## the reaction AlCpCl2* → AlCpCl* + Cl* on Al/Ru-terminated RuAl(110)
harmonic transition-state theory on r2SCAN+rVV10//rev-vdW-DF2 results
remark: the same calculation in rev-vdW-DF2 missed its lab check on barriers; the slab's lower magnetic state isn't used
base-10 logarithm of the reactive sticking coefficient at 300 °C: 0.0

## elementary step CO2* → CO* + O* on the O-precovered (17.0 per nm²) Si-terminated Mo3Si(110) surface, 1.35 nm² cell
harmonic transition-state theory on optB88-vdW//rev-vdW-DF2 results
remark: the same calculation in rev-vdW-DF2 missed its lab check on clean surfaces' barriers; the layer has a lower arrangement that the search missed; the surface itself rearranges; counts from the reactant's rearranged layer; the top may be too high, as its layer is in a higher form than the reactant's; the search may have missed a lower arrangement of the layer; may include a further rebuilding of the surface
log10 of the reactive sticking coefficient at 300 °C, neglecting site blocking by the layer: -12.4